Simulation summary

Formula	Case	Theory	Remark	Segregation energy from an interstitial site in bulk RhAl (negative if bound) (most stable site) [eV]
interstitial H at the Σ5 (310)[001] symmetric tilt grain boundary in CsCl-type RhAl	one solute atom per 0.84 nm²	DFT (PBEsol)	not checked against measurements	-1.42